Calculated properties

conversion of the ring species cyclo[C(C)CCHCHCHCH]* to cyclo[C(C)CCCHCHCH]* with release of H* onto Ru(10-15) by RPBE//rev-vdW-DF2 -> E<sub>a</sub> from the adsorbed reactant 1.25 eV
trigonal Te (P3121), interstitial Mg by DD-RSH-CAM (remark: a further charge may be stable; a lower state may be missing; this method missed its lab check) -> highest thermodynamically stable charge state 2 e, lowest stable defect charge state 0.00 e
monoclinic (P21/c) HfO2 with Lu on 12.5% of the cation sites and Nb on 12.5% of the cation sites, stress-free, one quasi-random Hf24Lu4Nb4O64 cell by HSE06 (remark: not checked against measurements) -> direction-averaged optical permittivity 4.39
a-InGaZnO<sub>4</sub> obtained at a quenching rate of 270 K ps⁻¹, O atom (neighbours Ga at 1.92 Å (which has 4 O), Zn at 2.03 Å (4 O), Zn at 2.07 Å (3 O), In at 2.12 Å (5 O); 2.48 Å from the defect) at an O vacancy (charge 0; the missing O was bonded to 2 In and 1 Zn; nearest metals Zn at 1.7 Å, In at 1.9 Å, In at 2.4 Å, Zn at 2.9 Å and Zn at 3.1 Å), 1 eV broadening, energy scale calibrated to ZnO's measured peak by r2SCAN with a full core hole (remark: not checked against measurements; a learned potential made the glass) -> O K-edge XAS cross section at the maximum of the sole peak 1.11 Mb
unsupported (112) nanosheet comprising 8 cationic layers of t-HfO<sub>2</sub> (P42/nmc), indexed on a 3.6 × 3.6 × 5.2 Å cell, in-plane lattice relaxed, with areas as cut, bare by r2SCAN+rVV10 (remark: not checked against measurements; the film left that phase as it relaxed, and what it became depends on the search) -> avg. bond length of surface O (CN = 2) 2.00 Å, Bader partial charge averaged over surface oxygen atoms bridging 2 cations -1.24 e, avg. bond length of surface O (CN = 3) 2.11 Å, Bader partial charge averaged over surface oxygen atoms bridging 3 cations -1.30 e
Sb-doped 4H-SiC (P6₃mc, 1.0×10²¹ cm⁻³, 2.08% of Si sites substituted), periodic array of neutral dopants, site beside 4 C (hexagonal), at the undoped r2SCAN lattice, site symmetry 3m, no spin-orbit coupling by r²SCAN (remark: the same calculation in HSE06 missed its lab check; another form is close in energy, and other methods may prefer it) -> height of the Fermi level above the valence band top 2.913 eV, electron Drude effective mass 0.431 m_0, unscreened plasma energy ħω_p 1.80 eV
phosphosilicate glass with one P to eight Si (modelled as Si32P4O74), reaction Si-O + HBr → Si-Br + H-O of one molecule with one Si-O bond, at one 1.63 Å bond picked for a low transition state, with the attacked Si bonded to 4 O, and the leaving O to 2 Si at an angle of 127° to the bond by r2SCAN+rVV10 (remark: not checked against measurements; the glass is a bond-switching model) -> initial-state energy (molecule next to the bond) referenced to the free gas and the bare glass -0.33 eV
polar orthorhombic (Pca21) HfO2 with Al on 12.5% of the cation sites and F on 6.25% of the anion sites, stress-free, one quasi-random Hf28Al4O60F4 cell, uniform polarization reversal through the tetragonal structure by r²SCAN (remark: the same calculation in r2SCAN+rVV10 missed its lab check; a more distorted form of the stress-free polar phase is lower; the tetragonal structure is distorted; real films switch at far lower fields) -> intrinsic coercive field from max. dE/dP along the path, forward switching 15.7 MV/cm, backward-switching intrinsic E<sub>c</sub>, from the steepest gradient of the energy–polarization path 14.2 MV/cm
amorphous indium gallium oxide with an atomic In:Ga ratio of 1:1, O atom (bonded to 1 In and 2 Ga; 2.67 Å from the defect) at an O vacancy holding one H (charge -1; as H on metal; the missing O was bonded to 1 In and 2 Ga; nearest metals Ga at 1.9 Å, Ga at 2.1 Å, In at 2.2 Å, In at 3.5 Å and Ga at 3.7 Å) by r²SCAN (remark: not checked against measurements; a learned potential made the glass; metals trap two of the electrons, and in HSE06 such forms are almost never as stable as charge +1; without the cell's charged background, about 0.2 eV higher per unit of positive charge; with the core hole its sign may differ) -> O 1s binding energy shift in the initial-state approximation, relative to the O mean in the pristine film 0.07 eV, initial-state chemical shift of the O 1s XPS binding energy from the same atom's defect-free value 0.12 eV
the gas-phase reaction PbBr3 → PbBr2 + Br by PBE0-D3(BJ) -> DH_298 (bond dissociation enthalpy) 92.6 kJ/mol, reaction entropy at 298 K and 1 bar 121 J/(mol K)
the aqueous cleavage of the In-P bond of In(OH)2(H2O)-PH2 (a cluster model of InP) by HF2⁻, 3 further explicit waters, etchant at 1 mol/L, a path on which the metal first binds the new group by ωB97M-V/SMD//B3LYP-D4 (remark: this method missed its lab check; includes the metal's uptake of water; the metal may hold too few waters) -> ΔG<sub>RC</sub> relative to isolated reactants (T = 25 °C) -17.8 kJ/mol, activation free energy from the separated reactants to the first transition state (In–F bond formation) at 25 °C 5.8 kJ/mol, relative free energy ΔG of IM1 at 25 °C (bond still intact, new ligand other than water at the metal centre, separated reactants taken as zero) -30.0 kJ/mol, G(TS2) − G(separated reactants) for H transfer at 25 °C 44.9 kJ/mol, Gibbs free energy of the second intermediate (bond intact, new non-water ligand on the metal) relative to the separated reactants at 25 °C 6.4 kJ/mol, Gibbs free energy of TS3 (In-P bond cleavage) relative to the separated reactants at 25 °C 10.7 kJ/mol
splitting of SiH<sub>2</sub>OC(CH<sub>3</sub>)(CHC(CH<sub>3</sub>)(O))* on Ir(211) into co-product adsorbates acetylacetonate (acac*) and SiH<sub>2</sub>*, acac: acetylacetonate by RPBE//rev-vdW-DF2 (remark: a pose with a barely broken bond is lower; the saddle has no imaginary mode on a rigid slab; the barrier may be too low, as DFT didn't follow the whole path) -> E<sub>a</sub> from the adsorbed reactant 0.69 eV
Ta<sub>2</sub>C (P-3m1, trigonal), neutral v<sub>Ta</sub>, rich limits set by the pure elements or spontaneous vacancies, ignoring other compounds by optB86b-vdW on r2SCAN geometries (remark: not checked against measurements) -> E<sub>f</sub> (Ta-rich) 5.49 eV, E<sub>f</sub> (C-rich) 4.50 eV
S adsorbed on clean Al(110), coverage 2.2 nm⁻², removal of one surface atom as Al(g), 0.90 nm² cell by rev-vdW-DF2//r2SCAN+rVV10 (remark: not checked against measurements; an upper bound) -> lowest removal energy found among the sites, with any ligands supplied by the surface 3.32 eV
dissociative electron ionisation of an isolated Ti(SiH<sub>3</sub>)Cl<sub>3</sub> molecule giving neutral Ti(SiH<sub>3</sub>)Cl<sub>2</sub>, Cl⁺ and 2 outgoing electrons by CCSD(T)//ωB97X-D3(BJ) (remark: not checked against measurements; some of this molecule's thresholds have a large triples correction) -> thermochemical reaction threshold ΔE(0 K) 17.35 eV
aqueous [SiO<sub>2</sub>(OH)<sub>2</sub>]²⁻ ion, tetrahedral, singlet by ωB97M-V/SMD//B3LYP-D4 with no outer waters -> IAO partial charge of Si 1.77 e, mean partial charge per coordinated hydroxide in the intrinsic atomic orbital basis -0.59 e, mean IAO partial charge per oxo oxygen -1.3 e, net atomic charge of the most positive H from IAO population analysis 0.391 e
gas-phase dissociative ionization e⁻ + PtMe(cod) → PtMe + cod⁺ + 2 e⁻, cod: 1,5-cyclooctadiene by r2SCAN-D4//ωB97X-D3(BJ) (remark: not checked against measurements) -> thermochemical reaction threshold ΔE(0 K) 10.82 eV
hydroxylated monoclinic ZrO2(-111), with 4.5 bridging OH per nm², reaction [C4H9S]* + HfCl4 → Cl* + [C4H9S]HfCl3 at a full inhibitor layer of butanethiol (bound by BuSH + OH* → C4H9S* + H2O; 3.0 per nm²), less one molecule per cell,, 1.33 nm² cell, gas at 10 Pa by transition-state theory on r2SCAN+rVV10 (remark: not checked against measurements; from a constrained structure, not a true saddle; the products lie above the transition state; the top may be a constrained point on the way into the layer; with estimated vibrations) -> log10(ν / s⁻¹) of the reaction out of the adsorbed state at 250 °C 13.1, log10(k/s⁻¹) from the adsorbed state at 250 °C -3.4
amorphous indium gallium oxide (2:1 In:Ga) with one O replaced by F, mean over sites, Fermi level at the conduction band minimum, against ½F2 and ½O2 by HSE06 (remark: a learned potential made the glass; not checked against measurements; some of its traps are shallow in r2SCAN, and may ionise in a larger cell) -> defect formation energy E^f[X^q] for q = -1 1.22 eV
gaseous SiH2Et2, name: diethylsilane by ωB97X-D3(BJ) -> zero-point vibrational energy 4.059 eV
elementary reaction Ta(NH)I<sub>5</sub>* + H* → Ta(NH)I<sub>4</sub>* + HI* on ε-TaN(10-11) with N termination by harmonic transition-state theory on rev-vdW-DF2 (remark: this method missed its lab check on barriers; the barrier may be far too high, as the path may not begin at the reactant's lowest pose; probably too high; only an estimate, as no saddle converged) -> base-10 logarithm of the per-site reverse rate constant in s⁻¹ at 300 °C and unit coverages -17.0
Cu in place of one Ni atom in the top plane of the ferromagnetic Ni(111) surface by rev-vdW-DF2 -> Δz of Cu from the topmost clean-surface atoms (positive outward) 0.12 Å, off-site displacement of Cu 0.12 Å, d<sub>min</sub>(Cu–Ni) 2.49 Å, net charge on copper (Bader partitioning) 0.01 e, change in the slab's magnetic moment -0.9 μB, largest atomic displacement in the host lattice 0.02 Å
CH<sub>3</sub>CH<sub>2</sub>CH<sub>3</sub>* on tetragonal MoSi<sub>2</sub>(110) (Mo/Si termination) by detailed balance with unit sticking on rev-vdW-DF2 (remark: this method missed its lab check on binding energies) -> common logarithm of the desorption rate coefficient k<sub>des</sub> in s⁻¹ at 200 °C 10.4, common logarithm of the desorption rate coefficient k<sub>des</sub> in s⁻¹ at 300 °C 11.2, common logarithm of the desorption rate coefficient k<sub>des</sub> in s⁻¹ at 400 °C 11.7
the gas-phase reaction HN(CH3)2 + SiF(OSiH3)3 → HF + Si(OSiH3)3(N(CH3)2), second reactant: a molecular model of a fluoride; surface modeled: silica by transition-state theory with Eckart tunneling on ωB97M-V//ωB97X-D3(BJ) (remark: not checked against measurements) -> base-10 logarithm of the high-pressure-limit probability of reaction per collision at 100 °C -14.8, base-10 logarithm of the high-pressure-limit probability of reaction per collision at 200 °C -13.1, base-10 logarithm of the high-pressure-limit probability of reaction per collision at 300 °C -12.0, base-10 logarithm of the high-pressure-limit probability of reaction per collision at 400 °C -11.1
aqueous Si–Ge scission in a Si(GeH<sub>3</sub>)(OH)<sub>2</sub>-GeH<sub>3</sub> cluster used to model SiGe (H2O as the attacking species, F⁻ as the assisting anion), 3 further explicit waters, etchant at 1 mol/L, direct path with no adduct by LC-ωPBE-D3(BJ)/SMD//B3LYP-D4 (remark: this method missed its lab check; ωB97M-V's barriers for Ge and SiGe are far above those from measured etch rates) -> maximum Gibbs energy rise from the reactants or any minimum to a later transition state at 25 °C 78.7 kJ/mol, log10 k (Eyring, per bond, k in s⁻¹, 25 °C, 1 M etchant) -1.0
gaseous BMe3(OH2), name: aquatrimethylboron by ωB97M-V//ωB97X-D3(BJ) (remark: not checked against measurements; the ion is at best metastable; a dipole-bound anion wouldn't show in this basis) -> EA_ad (anion is a loosely bound fragment complex) -0.65 eV
single Cu adatom at an Ge-substituted A-type step of Cu(111), with every second edge atom replaced by Ge by transition-state theory on r2SCAN+rVV10 (remark: this method missed its lab check on barriers; the added element's arrangement is assumed) -> hopping rate per path for step descent at 25 °C 130000 s⁻¹, hopping rate per path for step descent at 100 °C 3.6e+06 s⁻¹, hopping rate per path for step descent at 250 °C 1.6e+08 s⁻¹, hopping rate per path for step descent at 400 °C 1.3e+09 s⁻¹
α-cristobalite SiO<sub>2</sub> (101) with silanol number α<sub>OH</sub> = 4.9 nm⁻² (single silanols), N atom (in F4H2NW; bonded to 2 H and W) of the adsorbed product of the step O-WF5* + NH3 → O-WF4(NH2)* + HF (earlier: WF6 binds at O-H and loses F as HF), coverage 0.61 per nm² by r2SCAN on r2SCAN+rVV10 geometries (remark: the product may have lower forms) -> Q<sub>Bader</sub> of N (ground state) -1.21 e, Bader charge on N in the core-hole state, including the charge of the hole -1.23 e, Bader electron gain ΔN of the adsorbate in response to core ionization (overestimates the transferred charge) 0.17
ZrSi (Cmcm, orthorhombic), Zr–Si vacancy pair by r2SCAN + transition-state theory with r2SCAN vibrations (remark: this method missed its lab check on diffusion in compounds; a lower path may exist) -> base-10 logarithm of the b-axis defect diffusivity in cm²/s at 300 °C -25.6
Cl in place of one Rh atom in the top plane of the stepped Rh(211) surface, Cl relaxes off the site by rev-vdW-DF2 -> Δz of Cl from the topmost clean-surface atoms (positive outward) 1.22 Å, off-site displacement of Cl 2.27 Å, d<sub>min</sub>(Cl–Rh) 2.36 Å, net charge on chlorine (Bader partitioning) -0.40 e, largest atomic displacement in the host lattice 0.11 Å
Ru_4 on clean AlN(10-10), lowest heaped or upright form by r2SCAN+rVV10 (remark: its magnetic state differs between methods) -> d<sub>min</sub>(Ru-Ru) in the cluster 2.24 Å, shortest distance to a surface N atom 2.17 Å, total Bader charge of the cluster -0.48 e, Hirshfeld-partitioned net spin moment on the supported cluster 5.9 μ_B, adhesion energy relative to the free cluster frozen in its supported geometry (positive = bound) 7.40 eV
gas-phase dissociative electron attachment e⁻ + SiCl2(OSiMe3) → SiCl(OSiMe3) + Cl⁻ by B2GP-PLYP-D3(BJ)//ωB97X-D3(BJ) (remark: not checked against measurements) -> thermochemical reaction threshold ΔE(0 K) -0.72 eV